First-principles data

Zn2SnTe4 (P-42m) | r2SCAN+rVV10 | ΔH_f: -0.36 eV/atom
SmSbO4 (P21/c) | r2SCAN | ΔH_f: -2.59 eV/atom